Computed values

Crystal; Space group; System; Theory; Remark; Result; measured
SnPt2SSe5; Cm; sheet, 1 layer; PBE+D3(BJ); doubtful; ionization potential 5.5 eV; -
SrCu2As2; I4/mmm; neutral As-on-Cu antisite, 25-atom cell, from the pure elements; DFT-LDA; doubtful: it includes the strain energy of another functional's geometry; defect formation enthalpy ΔH_f 1.4 eV; -
HfTiO4; P21/m; -; PBEsol+U; -; computed minimum direct energy gap 3.941 eV; -
Bi2Te2Se; R3m; -; DFT-LDA; -; computed minimum direct energy gap 0.220 eV; Bi2Te2Se (R-3m): band gap = 0.3 eV
WAl12; Im-3; -; DFT-LDA; -; DOS within ~0.4 eV of E_F 0.318 states/eV per atom; -
lead(II) iodide (PbI2); Cmce; two-dimensional crystal, 3L; DFT-LDA; -; hole effective mass m_h* harmonically averaged over directions 1.005 mₑ; -
La2Si3O9; P63/m; neutral O interstitial, 28-atom cell, from the pure elements; SevenNet-0+D3(BJ) (machine-learned potential); -; defect formation enthalpy ΔH_f 1.4 eV; -
(001)-oriented Co4Cu surface; Immm; t_film = 6.1 Å; DFT (PBE); doubtful: it includes the strain energy of another functional's geometry; surface energy per unit area 2.8 J m-2; -
RuO2; P42/mnm; Ga substituting for Ru, 1 in 8; DFT (r2SCAN); -; energy of substitution -1.4 eV; -
WSeTe; -; sheet; DFT (r2SCAN); -; ionization potential 5.0 eV; -
(110)-oriented Sr2SnBiP2 surface; P4mm; t_film = 12.6 Å; DFT (PBE); -; DOS within ~0.2 eV of E_F 0.324 states/eV per atom; -
PdNi; P-3m1; -; DFT-LDA; -; computed E_g 0.0 eV; -
InGaBP3; P3m1; (11-20) surface, 3.7 Å film; DFT (PBEsol); -; computed minimum direct energy gap 1.615 eV; -
PtNiSi2; Pmc21; -; DFT-LDA; -; formation energy per atom -0.7 eV/atom; -
tantala (Ta2O5); Cmmm; neutral tantalum vacancy, 28-atom simulation cell, Ta-rich chemical potentials; PET-OMat-S (machine-learned potential); -; defect formation enthalpy ΔH_f 13.1 eV; -
ordered In0.125Ga0.375Al0.5; Pm; -; DFT (r2SCAN); doubtful: the cell and its end members may not have kept one structure; energy relative to the composition-weighted average of GaAl and InAl in their Pm forms 29.47 meV/atom; -
(100)-oriented tetragonal zirconium trialuminide surface; -; t_film = 6.0 Å; DFT (PBE); -; electron work function 4.0 eV; ZrAl3 (phase not stated): work function = 3.31 eV (1400 K, approximate)
GeBiSbTe4; -; neutral Te vacancy (next to 3 Bi) in a sheet, 28-atom cell; optB88-vdW; doubtful; ionization potential 4.9 eV; -
Ni2Cu3Al5; P4/mmm; -; SevenNet-0 (machine-learned potential); doubtful: it relaxed to a cell whose proportions differ from the given one's by over 8%; formation energy per atom -0.4 eV/atom; -
(100)-oriented LiC surface; Immm; t_film = 9.1 Å; DFT-LDA; doubtful: it includes the strain energy of another functional's geometry; surface energy per unit area 0.6 J m-2; -
ordered Cd0.75Zn0.25Te; P-43m; -; PBE+D3(BJ); doubtful: it includes the strain energy of another functional's geometry; formation energy per atom -0.4 eV/atom; -
Zr2Ti2CN3; R-3m; -; DFT-LDA; -; DOS within ~0.4 eV of E_F 0.334 states/eV per atom; -
1T-platinum ditelluride; -; -; DFT (PBEsol); doubtful; DOS within ~0.4 eV of E_F 0.379 states/eV per atom; -
1T-SnSe2; P-3m1; -; r2SCAN+D3(BJ); -; "length of lattice vector a 3.830 Å; unit cell dimension c 6.196 Å"; a = 3.81, c = 6.14 Å (single crystal)